Simulation summary

* C₁₃H₉BrN₄ (Cc): r²SCAN+rVV10 distance between the nearest carbon and hydrogen atoms 1.08 Å, shortest N–N distance 1.30 Å, distance between the nearest carbon and nitrogen atoms 1.33 Å, shortest C–C distance 1.38 Å, distance between the nearest carbon and bromine atoms 1.90 Å
* AgBrCl2 (R-3m): r²SCAN+rVV10 main component V_zz of the EFG tensor at Ag -0.23 ×10²¹ V/m², EFG asymmetry (Ag) 0.00, main component V_zz of the EFG tensor at Br 130 ×10²¹ V/m², EFG asymmetry (Br) 0.00, magnitude of e²qQ/h at the Br site 970 MHz, position of the highest-frequency peak in the bromine NQR spectrum 485 MHz
* Pd₁₂Cu₆Sb (R3̄): r²SCAN DOS(E_F) 0.59 per eV per atom
* Sr₃AgN (Pm3̄m): r²SCAN+rVV10 wavelength of the reflectance dip 660 nm, reflectance at the dip minimum 17 %